At the SOGGA level, a substitutional Ga impurity at the W site in WNiO₄ [P2/c, monoclinic] (substituted fraction x = 1/4) (remark: not the ground state) shows a total spin moment per cell of 5.002 μ_B and a largest single-site spin moment (m_max) of 1.429 μ_B.

According to PBEsol, Sc substituting for Gd in GdTaO4 [P2/c] (1 in 4) has a total spin moment per cell of 21 μ_B and a largest single-site spin moment (m_max) of 6.862 μ_B.

According to HSE03, a substitutional Al impurity at the Mo site (site 1 of 3) in VMo₃S₃Se₅ [P3m1, trigonal] (substituted fraction x = 1/9) has a total spin moment per cell of 5.824 μ_B and a largest single-site spin moment (m_max) of 1.200 μ_B.

According to r2SCAN, a substitutional Si impurity at the P site in In₄N₂PAs [P4̄2m, tetragonal] (substituted fraction x = 1/4) (remark: doubtful) has a total spin moment per cell of 0.258 μ_B and a largest single-site spin moment (m_max) of 0.037 μ_B.